Simulation summary

LaOBr (lanthanum oxide bromide) in P4/nmm, #129 was studied in r2SCAN, where its La 5d orbital occupancy per atom equals 1.2, its mean energy of the filled lanthanum 5d states measured from the valence band edge equals -2.00 eV, its La 4f orbital occupancy per atom equals 0.2, its mean energy of the filled lanthanum 4f states measured from the valence band edge equals -1.12 eV, its O 2p orbital occupancy per atom equals 4.7 and its mean energy of the filled oxygen 2p states measured from the valence band edge equals -1.46 eV.
Within r2SCAN, K$_{4}$O$_{5}$W in P-1, #2 is found to have a K 3p orbital occupancy per atom of 5.9, a mean energy of the filled potassium 3p states measured from the valence band edge of -12.31 eV, a W 5d orbital occupancy per atom of 3.1, a mean energy of the filled tungsten 5d states measured from the valence band edge of -3.69 eV, an O 2p orbital occupancy per atom of 5.0 and a mean energy of the filled oxygen 2p states measured from the valence band edge of -1.79 eV.
Within r2SCAN, Sr3Au2Zn3 in Cmcm is found to have an Au 5d orbital occupancy per atom of 9.8, a DOS-weighted average of E − E$_{F}$ over occupied Au 5d states of -4.81 eV, a Zn 3d orbital occupancy per atom of 10 and a DOS-weighted average of E − E$_{F}$ over occupied Zn 3d states of -7.50 eV.
BaFe2O4 in Cmc21 was studied in r2SCAN+U, where its Ba 5p orbital occupancy per atom equals 5.9, its mean energy of the filled barium 5p states measured from the valence band edge equals -10.58 eV, its Fe 3d orbital occupancy per atom equals 5.8, its mean energy of the filled iron 3d states measured from the valence band edge equals -4.51 eV, its O 2p orbital occupancy per atom equals 5.2 and its mean energy of the filled oxygen 2p states measured from the valence band edge equals -2.04 eV.
MgPd3B in Cm was studied in r2SCAN, where its Pd 4d orbital occupancy per atom equals 9.3, its DOS-weighted average of E − E$_{F}$ over occupied Pd 4d states equals -3.52 eV, its B 2p orbital occupancy per atom equals 2.5 and its DOS-weighted average of E − E$_{F}$ over occupied B 2p states equals -4.61 eV.
Within r2SCAN, AcNaOSe in P4/nmm, #129 is found to have an Ac 6d orbital occupancy per atom of 1.2, a mean energy of the filled actinium 6d states measured from the valence band edge of -2.16 eV, an Ac 5f orbital occupancy per atom of 0.4, a mean energy of the filled actinium 5f states measured from the valence band edge of -1.66 eV, an O 2p orbital occupancy per atom of 4.6 and a mean energy of the filled oxygen 2p states measured from the valence band edge of -1.96 eV.
Y2RhSi in Amm2 was studied in r2SCAN, where its Y 4d orbital occupancy per atom equals 2.0, its DOS-weighted average of E − E$_{F}$ over occupied Y 4d states equals -2.05 eV, its Rh 4d orbital occupancy per atom equals 8.4, its DOS-weighted average of E − E$_{F}$ over occupied Rh 4d states equals -2.64 eV, its Si 3p orbital occupancy per atom equals 3.1 and its DOS-weighted average of E − E$_{F}$ over occupied Si 3p states equals -2.57 eV.
AlFe$_{8}$Y$_{3}$ in R3m, #160 was studied in r2SCAN, where its Y 4d orbital occupancy per atom equals 2.4, its DOS-weighted average of E − E$_{F}$ over occupied Y 4d states equals -2.05 eV, its Fe 3d orbital occupancy per atom equals 6.7, its DOS-weighted average of E − E$_{F}$ over occupied Fe 3d states equals -2.36 eV, its Al 3p orbital occupancy per atom equals 2.6 and its DOS-weighted average of E − E$_{F}$ over occupied Al 3p states equals -2.70 eV.
Within r2SCAN, As$_{3}$GeLa$_{2}$Pt$_{4}$ in P-4m2, #115 is found to have a La 5d orbital occupancy per atom of 2.1, a DOS-weighted average of E − E$_{F}$ over occupied La 5d states of -2.96 eV, a La 4f orbital occupancy per atom of 0.2, a DOS-weighted average of E − E$_{F}$ over occupied La 4f states of -1.99 eV, a Pt 5d orbital occupancy per atom of 8.8 and a DOS-weighted average of E − E$_{F}$ over occupied Pt 5d states of -3.82 eV.
Zn$_{11}$Zr$_{3}$ in Immm, #71 was studied in r2SCAN, where its Zr 4d orbital occupancy per atom equals 3.7, its DOS-weighted average of E − E$_{F}$ over occupied Zr 4d states equals -1.82 eV, its Zn 3d orbital occupancy per atom equals 9.9 and its DOS-weighted average of E − E$_{F}$ over occupied Zn 3d states equals -7.50 eV.
Within r2SCAN, BrF$_{2}$GaO$_{6}$Pb$_{2}$Se$_{2}$ in P2$_{1}$, #4 is found to have an O 2p orbital occupancy per atom of 4.8, a mean energy of the filled oxygen 2p states measured from the valence band edge of -3.01 eV, a F 2p orbital occupancy per atom of 5.6 and a mean energy of the filled fluorine 2p states measured from the valence band edge of -3.57 eV.
Within r2SCAN, Ge$_{2}$InLa$_{2}$ in Pbam, #55 is found to have an In 5p orbital occupancy per atom of 1.8, a DOS-weighted average of E − E$_{F}$ over occupied In 5p states of -2.09 eV, a Ge 4s orbital occupancy per atom of 1.3, a DOS-weighted average of E − E$_{F}$ over occupied Ge 4s states of -8.47 eV, a Ge 4p orbital occupancy per atom of 2.7 and a DOS-weighted average of E − E$_{F}$ over occupied Ge 4p states of -2.60 eV.
Within r2SCAN, Ag$_{4}$AlIn$_{2}$Sr in R-3m, #166 is found to have an Ag 4d orbital occupancy per atom of 9.8, a DOS-weighted average of E − E$_{F}$ over occupied Ag 4d states of -5.42 eV, an In 5s orbital occupancy per atom of 1.5, a DOS-weighted average of E − E$_{F}$ over occupied In 5s states of -5.58 eV, an In 5p orbital occupancy per atom of 2.6 and a DOS-weighted average of E − E$_{F}$ over occupied In 5p states of -2.63 eV.
Within r2SCAN, FeSi$_{2}$V in Immm, #71 is found to have a V 3d orbital occupancy per atom of 4.1, a DOS-weighted average of E − E$_{F}$ over occupied V 3d states of -2.15 eV, a Fe 3d orbital occupancy per atom of 7.1, a DOS-weighted average of E − E$_{F}$ over occupied Fe 3d states of -2.62 eV, a Si 3p orbital occupancy per atom of 2.9 and a DOS-weighted average of E − E$_{F}$ over occupied Si 3p states of -4.72 eV.
RbTl2PaF8 in I-4m2 was studied in r2SCAN, where its Rb 4p orbital occupancy per atom equals 6.0, its mean energy of the filled rubidium 4p states measured from the valence band edge equals -7.69 eV, its Tl 6s orbital occupancy per atom equals 1.9, its mean energy of the filled thallium 6s states measured from the valence band edge equals -1.46 eV, its Tl 6p orbital occupancy per atom equals 0.4 and its mean energy of the filled thallium 6p states measured from the valence band edge equals -2.90 eV.
MgNiZn$_{11}$ in C2/m, #12 was studied in r2SCAN, where its Ni 3d orbital occupancy per atom equals 9.1, its DOS-weighted average of E − E$_{F}$ over occupied Ni 3d states equals -2.06 eV, its Zn 3d orbital occupancy per atom equals 10 and its DOS-weighted average of E − E$_{F}$ over occupied Zn 3d states equals -7.97 eV.
Mg$_{3}$Pd$_{12}$W in P4/mmm, #123 was studied in r2SCAN, where its W 5d orbital occupancy per atom equals 4.7, its DOS-weighted average of E − E$_{F}$ over occupied W 5d states equals -3.53 eV, its Pd 4d orbital occupancy per atom equals 9.4 and its DOS-weighted average of E − E$_{F}$ over occupied Pd 4d states equals -2.80 eV.
HfK$_{2}$O$_{6}$Pu in Fm-3m, #225 was studied in r2SCAN+U, where its Hf 5d orbital occupancy per atom equals 1.7, its mean energy of the filled hafnium 5d states measured from the valence band edge equals -3.53 eV, its O 2p orbital occupancy per atom equals 4.7 and its mean energy of the filled oxygen 2p states measured from the valence band edge equals -2.59 eV.
Ce$_{3}$In$_{11}$Pd in P4/mmm, #123 was studied in r2SCAN, where its In 5s orbital occupancy per atom equals 1.1, its DOS-weighted average of E − E$_{F}$ over occupied In 5s states equals -5.39 eV, its In 5p orbital occupancy per atom equals 1.8 and its DOS-weighted average of E − E$_{F}$ over occupied In 5p states equals -2.82 eV.
Y8Ge3Te5 in R-3m was studied in r2SCAN+rVV10, where its Y 4d orbital occupancy per atom equals 2.0, its Ge 4s orbital occupancy per atom equals 1.4, its DOS-weighted average of E − E$_{F}$ over occupied Ge 4s states equals -8.36 eV, its Ge 4p orbital occupancy per atom equals 3.3, its DOS-weighted average of E − E$_{F}$ over occupied Ge 4p states equals -1.92 eV and its Te 5s orbital occupancy per atom equals 1.6.
monazite-type BiPO4 in P21/c was studied in r2SCAN, where its O 2p orbital occupancy per atom equals 5.0 and its mean energy of the filled oxygen 2p states measured from the valence band edge equals -2.82 eV.
C$_{12}$H$_{17}$ClFNO in P2$_{1}$, #4 was studied in r2SCAN+rVV10, where its C 2p orbital occupancy per atom equals 2.9, its mean energy of the filled carbon 2p states measured from the valence band edge equals -4.59 eV, its H 1s orbital occupancy per atom equals 0.7, its mean energy of the filled hydrogen 1s states measured from the valence band edge equals -5.35 eV, its O 2p orbital occupancy per atom equals 4.8 and its mean energy of the filled oxygen 2p states measured from the valence band edge equals -3.24 eV.
Within r2SCAN, BiRh$_{4}$Y in F-43m, #216 is found to have an Y 4d orbital occupancy per atom of 2.1, a DOS-weighted average of E − E$_{F}$ over occupied Y 4d states of -2.82 eV, a Rh 4d orbital occupancy per atom of 8.3, a DOS-weighted average of E − E$_{F}$ over occupied Rh 4d states of -2.49 eV, a Bi 6s orbital occupancy per atom of 1.7 and a DOS-weighted average of E − E$_{F}$ over occupied Bi 6s states of -11.40 eV.
BrF$_{2}$NaSn in P2$_{1}$/m, #11 was studied in r2SCAN, where its F 2p orbital occupancy per atom equals 5.7 and its mean energy of the filled fluorine 2p states measured from the valence band edge equals -4.47 eV.